DFT results

La diffusion along the coincidence interface of Rh(111) with Al-terminated α-Al2O3(0001), matched at 3:1 surface cells, rotated by 30°, Al2O3 strained by -2.2% and -2.2% by r2SCAN (remark: this method missed its lab check; an idealized interface; the cell's two interfaces act on each other across the thin layer) → migration barrier of the pair of substitutional La and a vacancy on Rh sites (along [-101]) 2.59 eV, migration barrier of the pair of substitutional La and a vacancy on Rh sites (along [1-21]) 2.59 eV
OH-terminated m-ZrO2(-111) (4.5 bridging OH nm⁻²), Si atom (bonded to H and 3 Cl, and to 2 O of the surface) of intact adsorbed SiHCl3, coverage 0.75 per nm² by r2SCAN ΔSCF on r2SCAN+rVV10 geometries (remark: its lab check passed, but had no case like this; at best metastable, as a reacted form is lower; a bond of the surface opens) → core-level Si 2p3/2 binding energy (from the vacuum level of the adsorbate-free surface, calibrated to one measured line) 106.84 eV
Al7BN8 (Cm), interstitial Pt, an ordered alloy, with the pure elements as reservoirs by r2SCAN with HSE06 band edges (remark: a lower state may be missing; not checked against measurements) → formation energy with Fermi level in mid gap 3.44 eV, most stable charge with Fermi level in mid gap 0.00 e
reaction Ni(EtCp)2(g) + 4 AlH3(N(CH3)3)(g) → NiAl3(s) + Al(EtCp)(g) + EtCpH(g) + 4 N(CH3)3(g) + 11/2 H2(g), EtCpH: 1-ethylcyclopentadiene by r2SCAN+rVV10//rev-vdW-DF2 (remark: this method missed its lab check, putting depositions too far uphill) → electronic reaction energy -1.05 eV, reaction free energy with each gas at 1 bar (200 °C) -5.05 eV, reaction free energy with each gas at 1 bar (300 °C) -5.83 eV, reaction free energy with each gas at 1 bar (400 °C) -6.63 eV
tetragonal SrTiO3 (I4/mcm), Pt on Ti's site, charge -1, spin 1/2, about C1 symmetry, nucleus: Pt with 6 O at 2.00 to 2.17 Å, part of the defect and with the most spin by PBEsol on HSE06 geometries (remark: transition-metal guests' couplings missed their lab check; some of the distortion may be the host's own; the orbital term is left out, and may be large) → axial ¹⁹⁵Pt hyperfine coupling b (A∥ = a + 2b) 224 MHz
amorphous gallium zinc oxide with an atomic Ga:Zn ratio of 5:1, O atom (bonded to 2 Ga and 1 Zn; 2.76 Å from the defect) at an O vacancy with one H 2.8 Å away (charge -1; as H on metal; the missing O was bonded to 3 Ga; the metals nearest to the vacant site are Ga at 1.5 Å, Ga at 1.6 Å, Ga at 2.3 Å, Ga at 2.9 Å and Ga at 3.1 Å) by LAK on r2SCAN geometries (remark: such values missed their lab check; a learned potential made the glass; metals trap two of the electrons) → quadrupole coupling C_Q of ¹⁷O 5.41 MHz
amorphous indium zinc oxide with an atomic In:Zn ratio of 1:5, O atom (bonded to 1 In and 3 Zn; to 4 Zn without the defect; 2.52 Å from the defect) at interstitial H (charge -1; as H on metal; nearest metals Zn at 1.7 Å, Zn at 1.7 Å, Zn at 1.9 Å, Zn at 3.1 Å and Zn at 3.2 Å) by r2SCAN (remark: not checked against measurements; a learned potential made the glass; usually not the lowest form at this charge; without the cell's charged background, about 0.2 eV higher per unit of positive charge; with the core hole its sign may differ) → initial-state O 1s binding-energy shift (relative to its element's mean in the defect-free film) 0.45 eV, initial-state O 1s binding-energy shift (relative to the same atom without the defect) 0.37 eV
OH-terminated α-cristobalite SiO2(101) with 4.9 OH nm⁻² as single silanols, reaction O-Sc(C5H5)2* + H2O → O-Sc(C5H5)(OH)* + CpH (co-reactant's ligand exchange; following O-H* + ScCp3 → O-Sc(C5H5)2* + CpH; the grafted Sc is bonded to one O and one OH of the surface), 1.63 nm² cell by r2SCAN+rVV10 (remark: includes a rearrangement of the surface) → zero-point correction to the adsorption energy before reaction 0.09 eV